Calculated properties

Crystal & Space group & Case & Theory & Remark & Result \\
\hline
Ga5 Ir1 Ti1 & P4/mmm & - & mBEEF & - & calculated electronic band gap 0.00 eV \\
Li4SnSiS6 & P1 & +1.5% uniaxial strain along [100] & HSE06 & - & mean atomic volume 20.9 Å3/atom \\
Mg1 Pb1 Se1 Te1 & P2/m & - & PBEsol & - & polycrystalline shear modulus in the Voigt-Reuss-Hill approximation 26.61 GPa; aggregate Young's modulus Y (VRH) 68.27 GPa; Poisson's ratio from the Hill-averaged bulk and shear moduli 0.283; longitudinal wave velocity of the polycrystalline aggregate 3.619 km s⁻¹; transverse acoustic velocity v_T in polycrystalline form 1.992 km s⁻¹ \\
Co1 In2 O6 Ti1 & R3 & (0001) biaxial strain, ε_∥ = +2.25%, ε_⊥ = 0 & PBEsol & doubtful: the gap is so narrow that the bands may be inverted & CBM effective mass 1.40 m0 \\
Ca1 Cl4 Sn1 & C2/m & in the unit cell of CaSnBr4 & rev-vdW-DF2 & - & CBM effective mass 1.03 m0 \\
Mg2 Mn2 S3 Te1 & Cm & two-up, one-down spin sequence & LDA & - & magnetic moment 0.42 μB per atom \\
NpTeO5 & - & sheet & HSE06 & - & magnetic moment 0.14 μB per atom \\
1T-HfTe2 & P-3m1 & uniaxial [11-20] strain of +1.6%, laterally clamped & rev-vdW-DF2 & - & average DOS within approximately ±0.2 eV of the Fermi level 0.279 states/eV per atom; average Fermi velocity 4.320 10⁵ m/s; E_strain 1.620 meV/atom; applied uniaxial stress (σ > 0 for tension) 1.168 GPa \\